Calculated properties

1. S$_4$Se$_3$TeZn$_8$ [P3m1], Sb substituting for S (SbS) (site 3 of 4), 1 in 12: PBEsol substitution energy 2.81 eV
2. InNi$_2$Np$_2$ [P4/mbm], (100) slab, 3.5 Å film: PBEsol (remark: not the ground state; doubtful: the result may have an error that comes from the set-up or the analysis) highest spin magnetic moment among all atomic sites 3.532 Bohr magnetons
3. CoSn$_8$ [P$\bar{6}$2m], (10$\bar{1}$0) slab, 6.9 Å film: r2SCAN work function 4.19 eV
4. AgAu$_8$Pd$_2$ [C2/m]: PET-MAD-S 1.6 (machine-learned potential) formation energy from the elements -0.06 eV atom⁻¹
5. BY [R$\bar{3}$m], neutral B vacancy (VB), 28-atom cell, B-rich: r2SCAN+D3(BJ)-ATM E$_f$ 2.29 eV
6. wurtzite-stannite copper zinc silicon sulfide, O substituting for S (OS) (site 2 of 3), 1 in 16: BEEF-vdW (remark: doubtful: it includes the strain energy of another functional's geometry) substitution energy -1.58 eV
7. Ca2PtNi3 [R-3m], Sr substituting for Ca, 1 in 8: MS-B86bl density of states within about 0.4 eV of the Fermi energy 0.764 states/eV per atom
8. CuRu$_3$Ti$_4$ [Pmmm]: PBEsol density of states within about 0.4 eV of the Fermi energy 0.614 states/eV per atom
9. Au$_2$CaGa$_4$Y [Amm2], Mg substituting for Ca (MgCa), 1 in 4: r2SCAN density of states within about 0.4 eV of the Fermi energy 0.264 states/eV per atom
10. MoSTe$_3$W [Cm], As substituting for Te (AsTe) (site 1 of 3), 1 in 12: PET-OMat-S (machine-learned potential) (remark: doubtful: it includes the strain energy of another functional's geometry) substitution energy 0.61 eV
11. HfSi$_2$Ta$_3$ [Fmm2], neutral Hf vacancy (VHf), 36-atom cell: r2SCAN density of states within about 0.4 eV of the Fermi energy 0.526 states/eV per atom
12. Hf$_3$Rh$_2$Ta [P4/mmm], (110) slab, 9.2 Å film: r2SCAN average nearest-neighbor distance ⟨d$_{NN}$⟩ 2.742 angstrom, extent of the slab's atomic coordinates along the surface normal 7.107 angstrom, shortest interatomic distance 2.631 angstrom
13. FeSi [Pm-3m], Ag substituting for Fe, 3.7% Ag: PBEsol (remark: doubtful) density of states within about 0.4 eV of the Fermi energy 0.578 states/eV per atom
14. Ag$_2$F$_8$PdSn [P$\bar{1}$], (110) slab, 11.2 Å film: HSEsol electron affinity 5.07 eV
15. Al$_4$As$_6$BIn [P3m1], Sn substituting for In (SnIn), 1 in 4: r2SCAN+rVV10 calculated energy gap between occupied and unoccupied states 0.000 eV
16. Mg3Sc4Ru [P4/mmm], neutral H interstitial, 32-atom cell: r2SCAN maximum change in position of a host atom 0.072 angstrom